{"compound": "ordered Sn1.5Ge1.5N4", "space_group": "No. 174", "method": "GGA-PBEsol", "electron effective mass m* [m0]": 0.16}
{"compound": "Sc3InN4", "space_group": "C2/m", "method": "GGA-PBEsol", "unit cell dimension a [Å]": 10.55, "cell parameter along the b axis [Å]": 3.201, "lattice parameter c [Å]": 5.523, "volumetric mass density [g cm⁻³]": 5.524, "average nearest-neighbor distance [Å]": 2.217, "interaxial angle β in the conventional cell [deg]": 99.72}
{"compound": "Ti2CN", "space_group": "No. 166", "system": "O substitutional on N (O_N), 25% O doping", "method": "GGA-PBE", "density of electronic states g(E) within roughly 0.4 eV on either side of the Fermi level [states/eV per atom]": 0.346}
{"compound": "BaO2 (barium dioxide)", "space_group": "No. 62", "system": "neutral O monovacancy (V_O) (site 2 of 2), O-rich limit, 24-atom supercell", "method": "GGA-PBEsol", "remark": "doubtful: it includes the strain energy of another functional's geometry", "E_form [eV]": 0.7}
{"compound": "chalcopyrite CdSiAs2", "space_group": "I-42d", "system": "(110) surface, 8.5 Å film", "method": "LDA", "surface energy σ [J/m²]": 0.7}
{"compound": "MgZr", "space_group": "R-3m", "system": "(11-20) surface, 9.1 Å film", "method": "r²SCAN", "E_vac − EF [eV]": 3.3}
{"compound": "In4GaBAl2Sb8", "space_group": "No. 8", "method": "GGA-PBE", "volumetric mass density [g cm⁻³]": 5.153, "average nearest-neighbor distance [Å]": 2.623, "unit cell dimension a [Å]": 15.46, "cell parameter along the b axis [Å]": 8.925, "lattice parameter c [Å]": 8.955, "interaxial angle β in the conventional cell [deg]": 125.1}
{"compound": "In3PAs2", "space_group": "C2221", "system": "(110) surface, 11.4 Å film", "method": "TPSS", "electron affinity χ [eV]": 3.8}